First-principles data

compound, system, method, remark, result
zinc-blende GeSi, "Er incorporated on the Ge sublattice, ordered model, q = +1, Er relaxed off-site, without phonon–carrier scattering, n_def = 1×10²⁰ cm⁻³", r2SCAN + T-matrix and Boltzmann transport, "this method missed its lab check on dopants that give free carriers; the real, disordered material conducts heat much less well; sensitive to a small gap between the defect's levels", mean phonon-defect scattering rate from the mass change alone (0.5 THz) 0.017 ns⁻¹; mean phonon-defect scattering rate from the mass change alone (1 THz) 0.35 ns⁻¹; mean phonon-defect scattering rate from the mass change alone (1.5 THz) 2.9 ns⁻¹; mean phonon-defect scattering rate from the mass change alone (2 THz) 29 ns⁻¹; mean phonon-defect scattering rate from the mass change alone (3 THz) 56 ns⁻¹; mean phonon-defect scattering rate from the mass change alone (4 THz) 33 ns⁻¹
sphalerite ZnTe, "N_{Te}, q = -1, defect density 1×10²⁰ cm⁻³, without phonon-carrier scattering", PBEsol (partly with r2SCAN force constants) + T-matrix and Boltzmann transport, the same calculation in r2SCAN missed its lab check on dopants that give free carriers, mean phonon-defect scattering rate from the mass change alone (0.5 THz) 0.071 ns⁻¹; mean phonon-defect scattering rate from the mass change alone (1 THz) 1.3 ns⁻¹; mean phonon-defect scattering rate from the mass change alone (1.5 THz) 9.5 ns⁻¹; mean phonon-defect scattering rate from the mass change alone (2 THz) 31 ns⁻¹